## delafossite AlAgO2 in R-3m, temperature: 300, carriers: electrons, doping: 19
r²SCAN results
AMSET electron mobility along the second-best axis at room temperature: 40 cm² V⁻¹ s⁻¹
relative contribution of polar optical phonons to electron scattering in the pure crystal at room temperature: 77 %
intrinsic electron–polar-phonon scattering rate at room temperature: 34.5 per ps
μn from AMSET at room temperature and 10¹⁹ electrons/cm³: 48 cm² V⁻¹ s⁻¹
electron conductivity σn at room temperature (10¹⁹ electrons/cm³, AMSET): 76 S/cm
AMSET-calculated best-axis power factor (PF) at room temperature, maximized over electron concentration: 9.2 μW/(cm K²)

## sulvanite-type VCu3Te4 in P-43m, temperature: 300, carriers: electrons, doping: 19
r²SCAN results
AMSET electron mobility along the second-best axis at room temperature: 26 cm² V⁻¹ s⁻¹
relative contribution of polar optical phonons to electron scattering in the pure crystal at room temperature: 87 %
intrinsic electron–polar-phonon scattering rate at room temperature: 25.7 per ps
μn from AMSET at room temperature and 10¹⁹ electrons/cm³: 15 cm² V⁻¹ s⁻¹
electron conductivity σn at room temperature (10¹⁹ electrons/cm³, AMSET): 24 S/cm
AMSET-calculated best-axis power factor (PF) at room temperature, maximized over electron concentration: 42.9 μW/(cm K²)

## monoclinic InGa3O6 (indium gallium oxide) in Cm, temperature: 300, carriers: electrons, doping: 19
r²SCAN results
AMSET electron mobility along the second-best axis at room temperature: 187 cm² V⁻¹ s⁻¹
relative contribution of polar optical phonons to electron scattering in the pure crystal at room temperature: 92 %
intrinsic electron–polar-phonon scattering rate at room temperature: 34.3 per ps
μn from AMSET at room temperature and 10¹⁹ electrons/cm³: 152 cm² V⁻¹ s⁻¹
electron conductivity σn at room temperature (10¹⁹ electrons/cm³, AMSET): 243 S/cm
AMSET-calculated best-axis power factor (PF) at room temperature, maximized over electron concentration: 3.3 μW/(cm K²)

## orthorhombic Zn2VN3 (zinc vanadium nitride) in Cmc2_1, temperature: 300, carriers: electrons, doping: 19
r²SCAN results
AMSET electron mobility along the second-best axis at room temperature: 102 cm² V⁻¹ s⁻¹
relative contribution of polar optical phonons to electron scattering in the pure crystal at room temperature: 95 %
intrinsic electron–polar-phonon scattering rate at room temperature: 17.8 per ps
μn from AMSET at room temperature and 10¹⁹ electrons/cm³: 66 cm² V⁻¹ s⁻¹
electron conductivity σn at room temperature (10¹⁹ electrons/cm³, AMSET): 106 S/cm
AMSET-calculated best-axis power factor (PF) at room temperature, maximized over electron concentration: 10.0 μW/(cm K²)

## monoclinic CaGa2O4 (calcium gallium oxide) in P2_1/m, temperature: 300, carriers: electrons, doping: 19
r²SCAN results
AMSET electron mobility along the second-best axis at room temperature: 136 cm² V⁻¹ s⁻¹
relative contribution of polar optical phonons to electron scattering in the pure crystal at room temperature: 96 %
intrinsic electron–polar-phonon scattering rate at room temperature: 33.9 per ps
μn from AMSET at room temperature and 10¹⁹ electrons/cm³: 104 cm² V⁻¹ s⁻¹
electron conductivity σn at room temperature (10¹⁹ electrons/cm³, AMSET): 167 S/cm
AMSET-calculated best-axis power factor (PF) at room temperature, maximized over electron concentration: 3.6 μW/(cm K²)

## tetragonal Zn2GeSiN4 in I-4, temperature: 300, carriers: electrons, doping: 19
r²SCAN results
AMSET electron mobility along the second-best axis at room temperature: 628 cm² V⁻¹ s⁻¹
relative contribution of polar optical phonons to electron scattering in the pure crystal at room temperature: 86 %
intrinsic electron–polar-phonon scattering rate at room temperature: 8.7 per ps
μn from AMSET at room temperature and 10¹⁹ electrons/cm³: 202 cm² V⁻¹ s⁻¹
electron conductivity σn at room temperature (10¹⁹ electrons/cm³, AMSET): 323 S/cm
AMSET-calculated best-axis power factor (PF) at room temperature, maximized over electron concentration: 5.4 μW/(cm K²)

## hexagonal In3O6B in P6_3/m, temperature: 300, carriers: electrons, doping: 19
r²SCAN results
AMSET electron mobility along the second-best axis at room temperature: 78 cm² V⁻¹ s⁻¹
relative contribution of polar optical phonons to electron scattering in the pure crystal at room temperature: 98 %
intrinsic electron–polar-phonon scattering rate at room temperature: 74.5 per ps
μn from AMSET at room temperature and 10¹⁹ electrons/cm³: 100 cm² V⁻¹ s⁻¹
electron conductivity σn at room temperature (10¹⁹ electrons/cm³, AMSET): 159 S/cm
AMSET-calculated best-axis power factor (PF) at room temperature, maximized over electron concentration: 3.2 μW/(cm K²)